NiSi in Pnma, randomly distributed substitutional Zn on Si sites, 3.1 per 100 lattice sites, or 6% of the Si sites / r²SCAN on PBEsol geometries / approximate Ni share of the projected DOS at the Fermi level 81 % / approximate Si share of the projected DOS at the Fermi level 18 % / approximate Zn share of the projected DOS at the Fermi level 1 %
CuAl$_{2}$ in I4/mcm, randomly distributed substitutional Zn on Al sites, 6.2 per 100 lattice sites, or 9% of the Al sites / r²SCAN on PBEsol geometries / approximate Cu share of the projected DOS at the Fermi level 53 % / approximate Al share of the projected DOS at the Fermi level 40 % / approximate Zn share of the projected DOS at the Fermi level 7 %